Computed values

DFT-HSE06 predicts that SrMgZnSb2O8 in P3, #143 has an effective mass of electrons of 0.44 m_e.
DFT-PBEsol predicts that Pb6S5 (110) in C2/m, #12 (11.8 Å slab) has an E_vac − E_F of 3.30 eV.
DFT-HSE06 gives Ga4Al4ON7 in R3m, #160 (mid pair) (remark: doubtful: it includes the strain energy of another functional's geometry) a pair binding energy (negative = bound) of 0.246 eV.
DFT-PBEsol gives the (110) surface of U2PtC2 in I4/mmm (9.8 Å film) a mean NN distance of 2.155 angstrom, a film thickness t from the outermost nuclear positions of 7.392 angstrom and a shortest interatomic distance of 2.079 angstrom.
DFT-PBEsol predicts that MoRuGe4 (010) in P21/m, #11 (7.0 Å slab) has an E_vac − E_F of 4.62 eV.
DFT-r2SCAN predicts that Mg2AgO6I in R3, #146 has an a of 5.304 angstrom and a c of 14.52 angstrom.
DFT-PBEsol predicts that the (11-20) surface of EuPdP in P63/mmc (4.1 Å film) has a spin polarization ratio near the Fermi energy of 55.58 % and a maximum site-projected spin moment of 6.637 μ_B.
DFT-HSE06 predicts that LaCu2Sb2S2O4 in Fmmm has a DOS within ~0.4 eV of E_F of 0.233 states/eV per atom.
DFT-PBEsol gives Zr2FeRuCo8 in P-4m2, #115 a net magnetization of 1.17 μ_B/atom.
r2SCAN+rVV10 gives the (100) surface of Rb2NiBr5 in I4mm (18.6 Å film) a maximum site-projected spin moment of 0.938 μ_B.
DFT-r2SCAN predicts that neutral antisite bismuth on the palladium sublattice in Pt4Pd4Bi in I4/mmm, #139 (27-atom simulation cell) has a DOS within ~0.4 eV of E_F of 0.761 states/eV per atom.
WC gives KTlSe3 (110) in Cmc21, #36 (12.0 Å slab) (remark: doubtful: it includes the strain energy of another functional's geometry) a γ_surf of 0.24 J/m^2.
DFT-HSE06 predicts that a neutral tin monovacancy in La5Sn2O12 in C2/m, #12 (38-atom simulation cell) has a DOS within ~0.4 eV of E_F of 0.633 states/eV per atom.
DFT-PBEsol predicts that a (111) film of Rb2ZrBr6 (about 12 Å thick (on the ordered crystal's own axes), with Tl for the outermost Rb) has a conduction band minimum below the vacuum level of 4.11 eV.
DFT-HSE06 gives a silicon substitutional on nickel in BaNiO2 in Cmcm, #63 (on 1 of 8 sublattice sites) a computed width of the largest electronic gap close to E_F of 2.322 eV, a computed energy of the lowest unoccupied state relative to the highest occupied state of 2.322 eV, a total magnetic moment per cell of 2 μ_B and a maximum site-projected spin moment of 1.061 μ_B.
SevenNet-l3i5 (machine-learned potential) predicts that V8Cr in I4/mmm, #139 has a ΔE_f of -0.04 eV atom⁻¹.